Ni₂PdPt₃Fe₂ in Cmmm, neutral Fe-on-Ni antisite defect, 32-site supercell, all Δμ = 0 relative to the elemental phases
functional: MACE-MPA-0 (machine-learned potential)
defect formation energy: 0.0 eV

GaAl5N3As3 in P3m1, neutral Al-on-As antisite (next to 1 Al and 3 Ga), 48-atom cell, from the pure elements
functional: PBE+D4
remark: doubtful: it includes the strain energy of another functional's geometry
defect formation energy: 1.4 eV